{"formula": "Fe4CoGe2", "sg": "R-3m", "case": "V_{Ge}⁰ defect, 28-atom supercell, elemental reference states", "xc": "DFT-HSE06", "remark": "doubtful: it includes the strain energy of another functional's geometry", "formation energy [eV]": 0.65}
{"formula": "Hf4Ta2Al3C3", "sg": "C2/c", "case": "neutral Al vacancy (8-fold site), 24-atom cell, from the pure elements", "xc": "DFT-PBEsol", "formation energy [eV]": 3.14}
{"formula": "Pd4Sn", "sg": "Fdd2", "case": "V_{Pd}⁰ defect (12-fold site), Pd-rich case, periodic cell with 30 atoms", "xc": "SG4", "remark": "doubtful: it includes the strain energy of another functional's geometry", "formation energy [eV]": 1.25}
{"formula": "ordered Sn0.4Ge0.6Se0.2Te0.8", "sg": "Cm", "case": "V_{Ge}⁰ defect (site 3 of 3), 30-atom supercell, elemental reference states", "xc": "DFT (LDA)", "formation energy [eV]": 0.37}
{"formula": "Cs2NaMnH6", "sg": "P-3m1", "case": "V_{Mn}⁰ defect, 60-atom supercell, elemental reference states", "xc": "PET-OMat-S (machine-learned potential)", "formation energy [eV]": 1.69}
{"formula": "K2SnSeTe", "sg": "P-1", "case": "Sn_{Se}⁰ defect, 30-atom supercell, elemental reference states", "xc": "r2SCAN+rVV10", "formation energy [eV]": 3.61}
{"formula": "Cd4Zn3S6Se", "sg": "R3m", "case": "Cd_{i}⁰ defect, 42-atom supercell, elemental reference states", "xc": "DFT-PBEsol", "formation energy [eV]": 2.24}
{"formula": "ordered In0.8Ga0.2N", "sg": "Imm2", "case": "H_{i}⁰ defect, 30-atom supercell, elemental reference states", "xc": "DFT (LDA)", "remark": "doubtful: it includes the strain energy of another functional's geometry", "formation energy [eV]": 0.15}
{"formula": "FrK2NbO4", "sg": "I-42m", "case": "Fr_{i}⁰ defect, 32-atom supercell, elemental reference states", "xc": "optPBE-vdW", "remark": "doubtful: it includes the strain energy of another functional's geometry", "formation energy [eV]": 3.58}
{"formula": "Sr4GeSeI2", "sg": "P2/m", "case": "V_{I}⁰ defect (site 2 of 2), 32-atom supercell, elemental reference states", "xc": "AM05", "remark": "doubtful: it includes the strain energy of another functional's geometry", "formation energy [eV]": 4.42}
{"formula": "ordered InP0.75As0.125Sb0.125", "sg": "Pm", "case": "V_{P}⁰ defect (site 6 of 6), 32-atom supercell, elemental reference states", "xc": "r2SCAN+SOC", "remark": "doubtful: it includes the strain energy of another functional's geometry", "formation energy [eV]": 2.55}
{"formula": "La2S3", "sg": "C2/m", "case": "S_{i}⁰ defect, La-rich case, periodic cell with 30 atoms", "xc": "PET-OMat-S (machine-learned potential)", "formation energy [eV]": 3.80}
{"formula": "Sc2TeS", "sg": "R3m", "case": "neutral Te vacancy, 28-atom cell, from the pure elements", "xc": "SevenNet-l3i5 (machine-learned potential)", "formation energy [eV]": 2.92}
{"formula": "Sr2Pt3PdAl4", "sg": "P-4m2", "case": "V_{Sr}⁰ defect, 30-atom supercell, elemental reference states", "xc": "rSCAN", "remark": "doubtful: it includes the strain energy of another functional's geometry", "formation energy [eV]": 3.16}
{"formula": "ZnSn4", "sg": "C2/c", "case": "neutral Sn vacancy, 30-atom cell, Sn-rich", "xc": "optPBE-vdW", "remark": "doubtful: it includes the strain energy of another functional's geometry", "formation energy [eV]": -0.08}
{"formula": "Sc2In3", "sg": "P4/m", "case": "neutral In vacancy (next to 8 In and 4 Sc), 30-atom cell, Sc-rich", "xc": "DFT-HSE06", "remark": "doubtful: it includes the strain energy of another functional's geometry", "formation energy [eV]": -0.13}